DFT results

Task: estimate the DFT-LDA result for tetragonal Hf1 O4 W1 in P4/nmm, No. 129 (-1% biaxial strain in the (001) plane).
Answer: density of states within about 0.4 eV of the Fermi energy 0.713 states/eV per atom

Task: estimate the PET-MAD-S 1.6 (machine-learned potential) result for orthorhombic pentacopper silicide in Amm2, No. 38.
Answer: lowest zone-centre optic mode frequency (negative when imaginary) 92.80 1/cm

Task: estimate the r2SCAN meta-GGA result for rhombohedral Al3 Co3 Si1 in R$\bar{3}$m, No. 166.
Answer: ΔH$_f$ -0.42 eV per atom

Q: What does DFT (PBEsol) give for rhombohedral Bi1 Pb2 Se6 Ti1 in R$\bar{3}$, No. 148 (-3% biaxial strain in the (0001) plane, other dimensions held)?
A: The density of states within about 0.2 eV of the Fermi energy is 0.465 states/eV per atom, the strain energy is 12.29 meV/atom and the avg. in-plane stress (+ = tension) is -2.227 GPa.

Task: estimate the r2SCAN meta-GGA result for hexagonal nickel nitride in P6$_3$22, No. 182.
Answer: density of states within about 0.2 eV of the Fermi energy 0.569 states/eV per atom, arithmetic mean of the Voigt and Reuss shear moduli 80.11 GPa, E$_{VRH}$ 214.5 GPa, elastic stiffness coefficient c$_{11}$ 318.9 GPa, elastic stiffness coefficient c$_{12}$ 171.8 GPa and elastic stiffness coefficient c$_{13}$ 175.6 GPa

Q: What does DFT (PBEsol) give for K2NiF4-type dicalcium silicate in I4/mmm, No. 139?
A: The m$_e$* is 0.61 m_0.

Task: estimate the r2SCAN meta-GGA result for LaInMgTeSe2 in Pm.
Answer: hole effective mass (harmonic mean over directions) 0.491 m_0

Task: estimate the v2-sregTM result for tetragonal Cr1 Ra1 S2 in P4/nmm, No. 129 (no spin).
Answer: density of states within about 0.4 eV of the Fermi energy 1.537 states/eV per atom